We ran r2SCAN on CaCo4P2 (space group P42/mnm) and found that its field gradient Vzz (Ca) is -1.86 ×10²¹ V/m², its field gradient's asymmetry (Ca) is 0.33, its quadrupole coupling size (Ca) is 1.83 MHz, its highest NQR line (Ca) is 0.388 MHz, its field gradient Vzz (Co) is 2.38 ×10²¹ V/m² and its field gradient's asymmetry (Co) is 0.88. When La2CoNi3P4 (space group P-4m2) is calculated with r2SCAN, the field gradient Vzz (La) is -0.51 ×10²¹ V/m², the field gradient's asymmetry (La) is 0.03, the quadrupole coupling size (La) is 2.55 MHz, the highest NQR line (La) is 0.546 MHz, the field gradient Vzz (Co) is -5.36 ×10²¹ V/m² and the field gradient's asymmetry (Co) is 0.00. We ran r2SCAN on Zn$_4$NbHf (space group F$\bar{4}$3m, cubic) and found that its field gradient Vzz (Hf) is -5.25 ×10²¹ V/m², its field gradient's asymmetry (Hf) is 0.00, its quadrupole coupling size (Hf) is 428 MHz, its highest NQR line (Hf) is 91.7 MHz, its field gradient Vzz (Nb) is -2.79 ×10²¹ V/m² and its field gradient's asymmetry (Nb) is 0.00. When ZrIrZn (space group Cmcm) is calculated with r2SCAN, the field gradient Vzz (Zr) is 6.73 ×10²¹ V/m², the field gradient's asymmetry (Zr) is 0.45, the quadrupole coupling size (Zr) is 28.6 MHz, the highest NQR line (Zr) is 8.28 MHz, the field gradient Vzz (Zn) is 9.66 ×10²¹ V/m² and the field gradient's asymmetry (Zn) is 0.27. When Cu$_2$Te$_2$O$_5$Br$_2$ (space group P$\bar{4}$, tetragonal) is calculated with r2SCAN+U, the field gradient Vzz (Cu) is -12.5 ×10²¹ V/m², the field gradient's asymmetry (Cu) is 0.26, the quadrupole coupling size (Cu) is 66.8 MHz, the highest NQR line (Cu) is 33.8 MHz, the field gradient Vzz (Te) is -45.9 ×10²¹ V/m² and the field gradient's asymmetry (Te) is 0.47. We ran r2SCAN on SmBiW2O9 (space group Pnma) and found that its field gradient Vzz (Bi) is -39.1 ×10²¹ V/m², its field gradient's asymmetry (Bi) is 0.49, its quadrupole coupling size (Bi) is 399 MHz and its highest NQR line (Bi) is 65.2 MHz. When CuAg$_2$F$_4$ (space group Cmmm, orthorhombic) is calculated with r2SCAN+U, the field gradient Vzz (Ag) is 8.40 ×10²¹ V/m², the field gradient's asymmetry (Ag) is 0.65, the field gradient Vzz (Cu) is -17.9 ×10²¹ V/m², the field gradient's asymmetry (Cu) is 0.27, the quadrupole coupling size (Cu) is 95.0 MHz and the highest NQR line (Cu) is 48.0 MHz. We ran r2SCAN on Fe$_2$Cr (space group P$\bar{3}$m1, trigonal) and found that its field gradient Vzz (Cr) is -0.30 ×10²¹ V/m², its field gradient's asymmetry (Cr) is 0.00, its quadrupole coupling size (Cr) is 1.10 MHz, its highest NQR line (Cr) is 0.548 MHz, its field gradient Vzz (Fe) is -1.22 ×10²¹ V/m² and its field gradient's asymmetry (Fe) is 0.00. We ran r2SCAN on La7Sn (space group Fm-3m) and found that its field gradient Vzz (Sn) is 0.00 ×10²¹ V/m². We ran r2SCAN+rVV10 on Cs$_5$ClF$_4$ (space group C2/m, monoclinic) and found that its field gradient Vzz (Cl) is 0.72 ×10²¹ V/m², its field gradient's asymmetry (Cl) is 0.34, its quadrupole coupling size (Cl) is 1.42 MHz and its highest NQR line (Cl) is 0.726 MHz. When MnGeOS (space group Pbca, orthorhombic) is calculated with r2SCAN, the field gradient Vzz (Mn) is 4.03 ×10²¹ V/m², the field gradient's asymmetry (Mn) is 0.90, the quadrupole coupling size (Mn) is 32.2 MHz, the highest NQR line (Mn) is 8.65 MHz, the field gradient Vzz (Ge) is -13.8 ×10²¹ V/m² and the field gradient's asymmetry (Ge) is 0.34. We ran r2SCAN+rVV10 on Ge$_4$SiSe$_6$ (space group Cc, monoclinic) and found that its field gradient Vzz (Si) is -1.73 ×10²¹ V/m² and its field gradient's asymmetry (Si) is 0.27.